WSSe (Se-W-S upward) atop WSSe (S-W-Se upward) in the stacking halfway from AbA BcB to AbA CaC (biaxially strained by -4%, stacking written from the bottom layer up, anion sites capitalized) was studied in optB86b-vdW (remark: not checked against measurements; sensitive to the choice of valence shells), where its total energy relative to the AbA BcB configuration equals 11.48 meV per unit cell and its van der Waals gap (distance between facing atomic planes) equals 3.400 Å.